r2SCAN+rVV10 run on kesterite-type copper zinc germanium selenide finished: net magnetization = 0.00 Bohr magnetons per atom
r2SCAN+rVV10 run on YOTeBr (space group P4/nmm, #129) finished: net magnetization = 0.00 Bohr magnetons per atom